Simulation summary

Crystal  System  Theory  Shortest bond length C-H [Å]  Longest bond length C-H [Å]  Bond length C-C [Å]  Height above the adsorbate-free surface's top heavy atom [Å]
hydroxylated α-Al2O3(0001), with 15.3 bridging OH per nm²  C atom (in a molecule with no bond to the surface; bonded to 3 H and C) of intact adsorbed Pt(MeCp)Me3, coverage 0.73 per nm²  r2SCAN+rVV10  1.09  1.10  1.49  3.2